With HSE06 hybrid DFT, we obtain for aluminum-site iridium (Ir_Al) in zinc-blende aluminum phosphide a minimum Ir–P interatomic distance in charge state +2 of 2.27 Å, an Ir dopant offset from the lattice site at q = +2 of 0.05 Å, a minimum Ir–P interatomic distance in charge state +1 of 2.29 Å, an Ir dopant offset from the lattice site at q = +1 of 0.06 Å, a minimum Ir–P interatomic distance in charge state 0 of 2.29 Å and an Ir dopant offset from the lattice site at q = 0 of 0.21 Å.